Relaxed structures from a DFT study of these cases:
- the reaction La(SCH3)2* + F* + CH3SH(g) → La(SCH3)3* + HF(g) at a top La atom (originally bonded to 9 F) on LaF3(0001)
- the reaction La(SCH3)3* → La vacancy + La(SCH3)3(g) at a top La atom (originally bonded to 9 F) on LaF3(0001)
- the reaction La* + 3 F* → La vacancy + LaF3(g) at a top La atom (originally bonded to 9 F) on LaF3(0001)
- the reaction La* + 3 F* + 3 CH3SH(g) → La vacancy + La(SCH3)3(g) + 3 HF(g) at a top La atom (originally bonded to 9 F) on LaF3(0001)
- the etch reaction LaF3(s) + 3 CH3SH(g) → La(SCH3)3(g) + 3 HF(g) of bulk LaF3 (P-3c1)
- a top La atom (originally bonded to 9 F) carrying 2 SCH3 (the surface has 2 F fewer) on LaF3(0001)
- a top La atom (originally bonded to 9 F) carrying 3 SCH3 (the surface has 3 F fewer) on LaF3(0001)

They can include metastable forms and reference structures, such as a clean host or a free molecule. Learned potentials proposed many of the starting structures, and made any amorphous part.

A slab (C3F78H9La27S3), relaxed in r2SCAN+rVV10 with the first 24 atoms held:
120
Lattice="12.3864 0 0 6.1932 10.727 0 0 0 30" pbc="T T F"
F 9.851 0.834 6.003
F 6.738 0.966 6.004
F 1.99 1.778 6.003
F 3.66 4.408 6.004
F 12.938 4.535 6
F 8.18 5.353 6.004
F 9.845 7.982 6
F 6.738 8.114 6.003
F 14.376 8.937 6
F 10.323 3.577 6.57
F 16.513 7.152 6.57
F 10.322 10.725 6.57
F 0 0 7.025
F 6.193 3.575 7.03
F 12.386 7.151 7.018
La 8.314 2.275 7.205
La 4.007 2.389 7.205
La 12.455 2.486 7.204
La 14.505 5.848 7.205
La 10.198 5.968 7.205
La 6.259 6.062 7.205
La 8.312 9.424 7.204
La 16.392 9.543 7.204
La 12.455 9.638 7.205
F 14.444 3.578 8
F 8.26 7.156 8.012
F 14.454 10.721 8.008
F 2.262 0.899 8.419
F 5.844 1.168 8.44
F 10.479 1.512 8.409
F 8.47 4.467 8.415
F 12.02 4.714 8.414
F 4.277 5.089 8.408
F 14.659 8.054 8.41
F 5.839 8.321 8.394
F 10.472 8.682 8.413
F 8.157 2.098 9.617
F 12.664 2.373 9.625
F 3.92 2.63 9.601
F 14.292 5.706 9.594
F 6.484 5.99 9.586
F 10.207 6.21 9.585
F 8.112 9.316 9.615
F 12.674 9.531 9.619
F 16.388 9.778 9.626
F 4.131 7.133 10.342
F 4.148 0.025 10.386
F 10.305 3.568 10.419
F 6.184 3.573 10.699
La 10.291 1.219 10.843
La 12.373 4.723 10.838
La 4.088 4.775 10.828
La 8.281 4.795 10.831
La 6.187 8.279 10.802
La 10.303 8.382 10.832
La 14.502 8.352 10.826
La 2.11 1.214 10.863
La 6.217 1.158 10.882
F 12.399 7.16 10.895
F 6.198 10.711 10.928
F 8.278 7.173 11.209
F 14.434 3.576 11.324
F 14.458 10.702 11.321
F 10.439 5.715 12.021
F 5.924 5.936 12.037
F 14.649 6.183 12.021
F 4.277 2.168 12.056
F 12.123 2.424 12.092
F 8.276 2.623 12.092
F 16.619 9.172 12.094
F 12.081 9.608 12.086
F 8.536 9.787 12.091
F 10.066 0.881 13.202
F 8.202 5.259 13.192
F 6.677 8.221 13.176
F 3.881 4.557 13.255
F 12.598 4.918 13.28
F 10.271 8.067 13.308
F 14.22 8.441 13.288
F 6.445 1.121 13.412
F 1.957 1.467 13.356
F 10.271 3.511 13.687
F 4.232 7.115 13.795
F 4.112 0.068 13.898
F 6.228 3.682 14.211
F 18.542 10.677 14.291
La 10.322 5.788 14.441
La 14.555 6.025 14.406
La 8.323 2.32 14.524
La 4.083 2.445 14.472
La 12.277 2.41 14.509
La 6.31 6.102 14.454
La 16.486 9.429 14.475
La 8.346 9.523 14.475
La 12.255 9.531 14.491
F 14.327 3.661 14.878
F 12.384 7.12 14.898
F 14.451 10.572 14.917
F 8.375 7.166 15.116
F 8.592 4.442 15.591
F 5.896 8.285 15.611
F 10.366 1.542 15.654
F 11.721 4.405 15.735
F 15.04 7.941 15.738
F 10.346 8.967 15.765
S 6.045 1.252 16.333
S 4.39 4.865 16.32
S 2.1 1.081 16.376
H 14.602 4.804 17.378
C 3.161 5.313 17.588
H 15.402 6.393 17.609
H 9.454 10.216 17.775
C 2.327 0.044 17.86
C 5.535 1.607 18.043
H 7.687 10.074 17.959
H 4.504 1.957 18.05
H 6.18 2.383 18.449
H 5.622 0.705 18.647
H 3.512 4.977 18.562
H 2.355 0.677 18.745

A slab (C3F78H9La27S3), relaxed in r2SCAN+rVV10 with the first 24 atoms held:
120
Lattice="12.3864 0 0 6.1932 10.727 0 0 0 30" pbc="T T F"
F 9.851 0.834 6.003
F 6.738 0.966 6.004
F 1.99 1.778 6.003
F 3.66 4.408 6.004
F 12.938 4.535 6
F 8.18 5.353 6.004
F 9.845 7.982 6
F 6.738 8.114 6.003
F 14.376 8.937 6
F 10.323 3.577 6.57
F 16.513 7.152 6.57
F 10.322 10.725 6.57
F 0 0 7.025
F 6.193 3.575 7.03
F 12.386 7.151 7.018
La 8.314 2.275 7.205
La 4.007 2.389 7.205
La 12.455 2.486 7.204
La 14.505 5.848 7.205
La 10.198 5.968 7.205
La 6.259 6.062 7.205
La 8.312 9.424 7.204
La 16.392 9.543 7.204
La 12.455 9.638 7.205
F 14.445 3.577 8.009
F 8.257 7.157 8.015
F 14.455 10.721 8.012
F 2.274 0.899 8.414
F 5.844 1.161 8.436
F 10.469 1.514 8.406
F 8.47 4.471 8.408
F 12.022 4.717 8.41
F 4.274 5.089 8.41
F 14.66 8.06 8.401
F 5.84 8.315 8.4
F 10.467 8.68 8.413
F 8.132 2.114 9.615
F 12.662 2.344 9.609
F 3.957 2.634 9.606
F 14.286 5.721 9.588
F 6.484 5.966 9.59
F 10.196 6.212 9.589
F 8.092 9.327 9.624
F 12.675 9.53 9.621
F 16.405 9.785 9.624
F 4.127 7.131 10.324
F 4.142 0.017 10.364
F 10.31 3.574 10.38
La 10.288 1.229 10.837
F 6.189 3.576 10.815
La 12.375 4.729 10.832
La 4.084 4.778 10.834
La 8.295 4.791 10.827
La 6.173 8.285 10.812
La 14.497 8.344 10.818
La 10.287 8.383 10.838
La 6.204 1.15 10.884
La 2.113 1.202 10.861
F 12.387 7.164 10.909
F 6.189 10.712 11.005
F 8.256 7.175 11.236
F 14.44 3.572 11.301
F 14.462 10.702 11.334
F 10.431 5.703 12.024
F 5.899 5.996 12.037
F 14.648 6.159 12.015
F 4.245 2.125 12.066
F 12.118 2.478 12.053
F 8.36 2.584 12.079
F 16.579 9.152 12.084
F 12.039 9.626 12.089
F 8.543 9.78 12.109
F 10.279 0.882 13.221
F 8.172 5.236 13.183
F 6.556 8.329 13.24
F 14.161 8.408 13.241
F 1.898 1.446 13.319
F 3.912 4.562 13.282
F 12.615 4.895 13.27
F 10.237 8.046 13.289
F 6.452 1.111 13.394
F 10.274 3.54 13.666
F 4.172 7.096 13.778
F 4.108 0.063 13.962
F 6.265 3.624 14.165
La 10.283 5.806 14.447
La 6.227 6.021 14.432
La 14.503 6.057 14.421
La 8.351 2.319 14.508
La 4.087 2.433 14.493
La 12.28 2.438 14.453
La 16.546 9.392 14.468
La 8.368 9.497 14.521
La 12.296 9.534 14.491
F 6.209 10.69 14.693
F 14.528 10.591 14.806
F 14.363 3.664 14.909
F 12.36 7.109 14.867
F 8.3 7.14 15.094
F 8.571 4.44 15.598
F 10.361 1.672 15.676
F 11.735 4.425 15.701
F 14.951 8.027 15.677
F 5.757 8.105 15.682
F 10.395 8.869 15.725
S 6.111 1.25 16.31
S 4.215 4.861 16.359
S 2.492 0.89 16.538
H 12.493 1.232 17.008
H 13.421 2.778 17.063
H 6.504 4.837 17.205
C 1.05 1.708 17.295
H 5.742 6.453 17.397
C 5.584 5.374 17.456
C 5.663 1.329 18.07
H 5.002 0.498 18.302
H 5.135 2.262 18.26
H 1.125 1.623 18.378
H 5.328 5.124 18.484
H 6.566 1.278 18.675

A slab (C3F78H9La27S3), relaxed in r2SCAN+rVV10 with the first 24 atoms held:
120
Lattice="12.3864 0 0 6.1932 10.727 0 0 0 30" pbc="T T F"
F 9.851 0.834 6.003
F 6.738 0.966 6.004
F 1.99 1.778 6.003
F 3.66 4.408 6.004
F 12.938 4.535 6
F 8.18 5.353 6.004
F 9.845 7.982 6
F 6.738 8.114 6.003
F 14.376 8.937 6
F 10.323 3.577 6.57
F 16.513 7.152 6.57
F 10.322 10.725 6.57
F 0 0 7.025
F 6.193 3.575 7.03
F 12.386 7.151 7.018
La 8.314 2.275 7.205
La 4.007 2.389 7.205
La 12.455 2.486 7.204
La 14.505 5.848 7.205
La 10.198 5.968 7.205
La 6.259 6.062 7.205
La 8.312 9.424 7.204
La 16.392 9.543 7.204
La 12.455 9.638 7.205
F 8.254 0.001 7.999
F 2.066 3.578 7.995
F 8.26 7.15 8.004
F 2.26 0.891 8.431
F 10.483 1.51 8.394
F 8.472 4.457 8.416
F 12.033 4.744 8.388
F 4.283 5.082 8.413
F 14.627 8.047 8.412
F 5.848 8.339 8.397
F 10.494 8.667 8.412
F 5.828 1.166 8.454
F 8.16 2.097 9.626
F 12.672 2.444 9.599
F 3.922 2.608 9.623
F 14.338 5.689 9.617
F 6.482 5.991 9.582
F 10.183 6.177 9.602
F 8.186 9.27 9.609
F 12.663 9.579 9.647
F 16.311 9.76 9.602
F 10.311 3.551 10.43
F 4.139 7.159 10.369
F 4.126 0.016 10.512
F 6.188 10.719 10.612
F 6.188 3.579 10.688
F 12.407 7.148 10.749
La 10.29 1.195 10.796
La 12.376 4.722 10.801
La 4.081 4.78 10.828
La 8.289 4.782 10.833
La 6.223 8.301 10.79
La 10.302 8.356 10.839
La 14.493 8.368 10.845
La 2.075 1.225 10.871
La 6.214 1.155 10.904
F 8.255 7.143 11.191
F 2.079 3.582 11.297
F 14.448 10.716 11.317
F 12.154 2.283 12.05
F 5.879 5.952 12.025
F 4.362 2.205 12.115
F 8.273 2.659 12.118
F 10.484 5.682 12.063
F 14.693 6.261 12.09
F 16.725 9.268 12.058
F 8.296 9.837 12.102
F 12.064 9.499 12.153
F 9.981 0.945 13.149
F 12.838 4.605 13.133
F 8.163 5.248 13.223
F 9.788 8.006 13.176
F 6.502 8.14 13.24
F 14.443 8.658 13.298
F 2.093 1.619 13.357
F 4.003 4.667 13.354
F 6.511 1.026 13.465
F 10.364 3.574 13.825
F 12.269 7.116 13.822
F 0.07 0.082 13.897
F 10.292 10.663 14.121
F 6.311 3.578 14.167
F 16.478 7.25 14.324
La 6.122 5.941 14.393
La 16.644 9.653 14.414
La 8.404 2.313 14.532
La 4.152 2.399 14.519
La 12.448 2.525 14.451
La 10.213 5.945 14.48
La 14.343 6.045 14.462
La 8.236 9.388 14.497
La 12.416 9.454 14.569
F 14.509 3.733 14.997
F 14.601 10.614 15.09
F 8.118 7.063 15.212
F 12.089 4.887 15.547
F 10.609 1.438 15.562
F 10.525 8.307 15.582
F 8.669 4.362 15.676
F 6.036 8.789 15.687
F 13.86 7.908 15.789
S 2.017 0.985 16.301
S 6.094 1.25 16.398
S 4.305 4.814 16.465
H 6.666 4.795 17.131
H 5.986 6.452 17.203
C 5.781 5.388 17.383
C 1.853 0.947 18.111
C 5.532 1.466 18.115
H 4.968 2.395 18.197
H 4.895 0.629 18.392
H 0.817 0.751 18.38
H 2.484 0.164 18.524
H 2.158 1.91 18.519
H 5.606 5.287 18.453
H 6.392 1.498 18.781

A slab (C3F78H9La27S3), relaxed in r2SCAN+rVV10 with the first 24 atoms held:
120
Lattice="12.3864 0 0 6.1932 10.727 0 0 0 30" pbc="T T F"
F 9.851 0.834 6.003
F 6.738 0.966 6.004
F 1.99 1.778 6.003
F 3.66 4.408 6.004
F 12.938 4.535 6
F 8.18 5.353 6.004
F 9.845 7.982 6
F 6.738 8.114 6.003
F 14.376 8.937 6
F 10.323 3.577 6.57
F 16.513 7.152 6.57
F 10.322 10.725 6.57
F 0 0 7.025
F 6.193 3.575 7.03
F 12.386 7.151 7.018
La 8.314 2.275 7.205
La 4.007 2.389 7.205
La 12.455 2.486 7.204
La 14.505 5.848 7.205
La 10.198 5.968 7.205
La 6.259 6.062 7.205
La 8.312 9.424 7.204
La 16.392 9.543 7.204
La 12.455 9.638 7.205
F 14.448 3.581 8.003
F 8.262 7.153 8.014
F 14.45 10.72 8.014
F 2.263 0.903 8.427
F 5.831 1.158 8.436
F 10.48 1.508 8.406
F 8.48 4.473 8.411
F 12.026 4.718 8.405
F 4.27 5.088 8.424
F 14.658 8.053 8.409
F 5.842 8.32 8.39
F 10.467 8.687 8.407
F 8.134 2.112 9.598
F 12.676 2.389 9.621
F 3.929 2.637 9.62
F 14.278 5.719 9.611
F 6.489 5.978 9.575
F 10.236 6.219 9.588
F 8.116 9.306 9.615
F 12.655 9.5 9.624
F 16.39 9.773 9.616
F 4.135 7.135 10.333
F 4.133 0.041 10.386
F 10.309 3.559 10.388
La 10.287 1.213 10.826
F 6.181 3.579 10.765
La 12.356 4.725 10.835
La 4.086 4.779 10.848
La 8.288 4.795 10.819
La 6.188 8.29 10.796
La 14.507 8.348 10.826
La 10.3 8.394 10.831
La 2.104 1.227 10.881
La 6.199 1.159 10.878
F 6.2 10.717 10.897
F 12.399 7.158 10.978
F 8.277 7.165 11.216
F 14.445 10.699 11.275
F 14.436 3.598 11.366
F 8.322 2.614 12.047
F 10.377 5.674 12.016
F 5.922 5.962 12.007
F 14.712 6.189 12.047
F 4.265 2.195 12.098
F 12.134 2.408 12.082
F 16.623 9.201 12.088
F 12.035 9.633 12.099
F 8.535 9.799 12.093
F 10.005 0.865 13.178
F 12.566 4.993 13.245
F 8.138 5.109 13.225
F 6.678 8.199 13.158
F 6.491 1.132 13.341
F 10.22 8.041 13.281
F 14.213 8.514 13.286
F 1.969 1.459 13.366
F 4.067 4.628 13.383
F 10.308 3.487 13.661
F 4.188 7.192 13.785
F 4.107 0.088 13.961
F 6.166 10.676 14.219
La 10.317 5.776 14.431
La 6.22 6.074 14.404
La 14.509 6.107 14.428
La 8.357 2.327 14.452
La 4.051 2.44 14.525
La 12.318 2.418 14.507
F 6.257 3.581 14.476
La 8.336 9.447 14.482
La 16.477 9.486 14.494
La 12.263 9.575 14.516
F 14.353 3.726 14.719
F 12.36 7.155 14.9
F 14.413 10.653 15.033
F 8.32 7.082 15.088
F 10.402 1.474 15.614
F 8.752 4.359 15.637
F 5.879 8.28 15.586
F 11.784 4.425 15.703
F 14.993 8.037 15.748
F 10.316 8.895 15.724
S 1.99 1.035 16.309
S 4.232 5.078 16.338
S 5.653 1.008 16.553
H 7.081 2.958 16.946
H 8.003 1.413 17.099
C 7.05 1.919 17.288
H 16.345 6.96 17.811
C 4.115 5.894 17.962
C 2.38 0.971 18.082
H 3.282 0.379 18.22
H 6.922 1.946 18.369
H 2.557 1.981 18.445
H 3.278 5.478 18.518
H 5.034 5.731 18.522
H 1.545 0.528 18.621
